1. GaF3(CO)⁻(g) → GaF2(CO)(g) + F⁻(g): ωB97M-V//ωB97X-D3(BJ) (remark: not checked against measurements) dissociation energy D_0 3.74 eV
2. CFCl2⁻(g) → CCl2(g) + F⁻(g): ωB97M-V//ωB97X-D3(BJ) (remark: not checked against measurements) dissociation energy D_0 2.88 eV
3. gas-phase dissociation Si(NMe2)3(OiPr)⁺ → Si(NMe2)3 + OiPr⁺ (rearranged): ωB97M-V//ωB97X-D3(BJ) (remark: not checked against measurements) dissociation energy D_0 3.68 eV
4. CBr3I⁻(g) → CBr2I⁻(g) + Br(g): ωB97M-V//ωB97X-D3(BJ) (remark: not checked against measurements) dissociation energy D_0 1.69 eV